Simulation summary

formula, system, theory, remark, result
bare W(110) surface, "reaction [C4H9S]* + WF6 → F* + [C4H9S]WF5* at a full inhibitor layer of butanethiol (bound by BuSH → C4H9S* + ½ H2; 6.1 per nm²), simulation cell cross-section 1.48 nm²", rev-vdW-DF2//r²SCAN+rVV10, "not checked against measurements; a higher saddle may lie on the way; an inhibitor lifts off the surface, over an unknown barrier; includes a rearrangement of the surface; the top may be a constrained point on the way into the layer", "transition-state level, with the zero of energy at the separated reactants 1.32 eV"
"methylated amorphous SiO2 (a model of SiOCH), with 2.8 Si-CH3 and 1.4 OH per nm², carrying the product of O-H* + Mo(C6H6)2 → O-Mo(C6H6)(C6H6·H)*", "reaction Mo(C6H6)(C6H6·H)* + H2 → MoH(C6H6)* + C6H6·H2, at a gas pressure of 10 Pa, in a 1.45 nm² simulation cell", transition-state theory on rev-vdW-DF2//r²SCAN+rVV10, not checked against measurements; a lower path may exist; one patch of a glass that a learned potential made; the slab may have a lower form; with estimated vibrations, "log k (base 10, k in s⁻¹) for the surface reaction from the adsorbed state at 250 °C 1.9"
bare Ru(0001) surface, "triisobutylaluminium adsorbed on a full inhibitor layer of butanethiol (bound by BuSH → C4H9S* + ½ H2; 5.7 per nm²), simulation cell cross-section 1.57 nm²", r²SCAN+rVV10, -, nearest-neighbor distance from the molecule's Al to inhibitor H 3.04 Å; height of the precursor's Al relative to the undisturbed layer's topmost non-H atom 3.2 Å; Bader net charge of the adsorbate 0.01 e
bare Cu(110) surface, "tricarbonyl(trimethylenemethane)ruthenium adsorbed on a full inhibitor layer of aniline (bound by aniline → C6H6N* + ½ H2; 3.7 per nm²), less one molecule per cell,, at a gas pressure of 10 Pa, in a 1.08 nm² simulation cell", transition-state theory on rev-vdW-DF2//r²SCAN+rVV10, not checked against measurements; with estimated vibrations, "log10 of the equilibrium fractional coverage by the intact molecule at 250 °C, ignoring reactions -9.2"
bare Co(0001), "reaction C2H5O* + H2O → EtOH + OH* at a full inhibitor layer of ethanol (bound by EtOH → C2H5O* + ½ H2; 5.4 per nm²), 1.47 nm² cell, gas at 10 Pa", transition-state theory on r²SCAN+rVV10, this method missed its lab check on layers' densities and losses; the top comes before the co-reactant splits, log10(k_−1/s⁻¹) for the reverse step at 250 °C 10.8; lg of the reactive collision probability at the surface at 250 °C -6.5
bare Mo(110), "reaction MoO2Cl2 → MoO2Cl* + Cl* at a full inhibitor layer of iodoethane (bound by EtI → C2H5* + I*; 2.6 per nm²), less one molecule per cell,, 1.54 nm² cell, gas at 10 Pa", transition-state theory on rev-vdW-DF2//r²SCAN+rVV10, "not checked against measurements; an upper limit; the inhibitors move aside, over an unknown barrier; with estimated vibrations", lg of the reactive collision probability at the surface at 400 °C 0.0
bare amorphous HfO2, "bis(ethylcyclopentadienyl)ruthenium adsorbed, 1.19 nm² cell", r²SCAN+rVV10, crowded by its periodic images; one patch of a glass that a learned potential made, "adsorption-induced dipole moment per cell, positive if its positive end points away from the surface 0.62 e Å; ZPVE contribution to the adsorption energy 0.01 eV; entropy change on adsorption (harmonic approximation, 250 °C, 1 bar) -185 J/(mol K)"
clean TiN(100), "reaction RuO4 → RuO3* + O* at a full inhibitor layer of (dimethylamino)dimethyl(octyl)silane (bound by SiMe2(nOct)(NMe2) → SiC12H28N* + ½ H2; 1.1 per nm²), at a gas pressure of 10 Pa, in a 1.78 nm² simulation cell", transition-state theory on rev-vdW-DF2//r²SCAN+rVV10, "not checked against measurements; from a constrained structure, not a true saddle; other bonds change too; with estimated vibrations", log10(k_−1/s⁻¹) for the reverse step at 250 °C 11.4; lg of the reactive collision probability at the surface at 250 °C 0.0
"Mo native oxide, modeled as a-MoO3 with 4.1 OH/nm²", "reaction [C2H5O]* + HfCl4 → Cl* + [C2H5O]HfCl3 at a full inhibitor layer of ethanol (bound by EtOH + OH* → C2H5O* + H2O; 3.4 per nm²), less one molecule per cell,, simulation cell cross-section 1.46 nm²", ωB97M-V//r²SCAN+rVV10, not checked against measurements; one patch of a glass that a learned potential made; other bonds change too, ΔEr for non-interacting reactants going to non-interacting products 0.12 eV
amorphous Al2O3 with 7.2 F per nm², "reaction F* + HfCl4 → Cl* + HfFCl3, 1.11 nm² cell, gas at 10 Pa", transition-state theory on HSE06-D3(BJ)//r²SCAN+rVV10, not checked against measurements; one patch of a glass that a learned potential made; other bonds change too; the slab has a lower form, log10[k_des(product) (s⁻¹)] at 250 °C 3.0
OH-terminated wurtzite ZnO(0001) with a bridging hydroxyl density of 5.6 nm⁻², "reaction MoO2Cl2 → MoO2Cl* + Cl* at a full inhibitor layer of (dimethylamino)trimethylsilane (bound by SiMe3(NMe2) + H* → SiC3H9* + C2H7N; 2.8 per nm²), simulation cell cross-section 1.44 nm²", r²SCAN+rVV10, the polar slab has an unscreened field, Mo–O distance of the forming or breaking bond in the activated complex 1.89 Å; Cl–Zn distance of the forming or breaking bond in the activated complex 2.45 Å; Mo–Cl distance of the forming or breaking bond in the activated complex 2.96 Å; O–Zn distance of the forming or breaking bond in the activated complex 2.56 Å
"NH2/NH-terminated amorphous Si3N4 (4.3 NH2/nm², 4.3 NH/nm²)", "reaction N-H* + Ir(MeCp)(chd) → N-Ir(MeCp)(chd·H)* (Ir(MeCp)(chd) = (1,3-cyclohexadiene)(methylcyclopentadienyl)iridium), at a gas pressure of 10 Pa, in a 1.16 nm² simulation cell", transition-state theory on r²SCAN+rVV10, "this method missed its lab check on sticking probabilities; its edge-sharing tetrahedra may be unusually reactive; one patch of a glass that a learned potential made; the product can fall back, so it assumes a further step that takes 1 s; the saddle may be that of another motion; the slab has a lower form; with estimated vibrations", "log10 of the net rate per site in s⁻¹ at 150 °C, ignoring competing reactions -16.7; log10 of the net rate per site in s⁻¹ at 250 °C, ignoring competing reactions -15.9; log10 of the net rate per site in s⁻¹ at 350 °C, ignoring competing reactions -15.8; log10 of the net rate per site in s⁻¹ at 450 °C, ignoring competing reactions -15.7"
"Si(110), with one H on each top Si atom", "reaction Si-H* + HfCl4 → Si-HfCl3* + HCl, 1.25 nm² cell", r²SCAN+rVV10, -, "Hf-Si distance of the bond formed in the reaction, in the product geometry 2.67 Å"
"disordered RuO2 layer on Ru(0001), with 3.8 OH per nm² (a model of ruthenium's native oxide)", "reaction Ru(chd)(CO)3 → RuC9H8O3* (in which its C bonds to the surface's O; Ru(chd)(CO)3 = tricarbonyl(1,3-cyclohexadiene)ruthenium), 1.57 nm² cell", RPBE//r²SCAN+rVV10, "r2SCAN+rVV10 missed its lab check on barriers; a lower, reacted state exists; its electronic state is in doubt; one patch of a glass that a learned potential made", barrier height measured from the adsorbed state 0.45 eV